Simulation summary

[r2SCAN+rVV10] Fe2FrSe3 (Cmcm, #63): hole mass (along c) = 1.7 m_e, hole mass (along b) = 6.9 m_e, hole mass (along a) = 7.1 m_e
[r2SCAN meta-GGA] ScY2Zn (Imm2, #44): colour CIELAB (L*) = 76, colour CIELAB (a*) = -1, colour CIELAB (b*) = -2, colour CIELAB (C*) = 2
[r2SCAN meta-GGA] AuIrZr6 (I4/mmm, #139): width of hyperbolic range = 0.00 eV, mean interband ε2 from 800 to 2500 nm = 56
[r2SCAN meta-GGA] Am2NO (R-3m, #166): energy of formation = -2.1 eV/atom
[r2SCAN meta-GGA] GeSeTi (P4/nmm, #129): nearest neighbours (Ge–Ge) = 2.54 Å, nearest neighbours (Ti–Se) = 2.70 Å
[r2SCAN+rVV10] γ-CaCl2·4H2O: mean Bader basin volume (Ca) = 12.3 Å³, mean Bader basin volume (O) = 20.1 Å³, mean Bader basin volume (H) = 2.2 Å³, mean Bader basin volume (Cl) = 35.0 Å³
[r2SCAN+U] CoMnO6Ru (P4_2nm, #102): resistivity times mean free path along worst axis = 331 ×10⁻¹⁶ Ω m², spin polarisation of current = -86 %
[r2SCAN+rVV10] La5PS4 (I4/mmm, #139): energy of formation = -2.4 eV/atom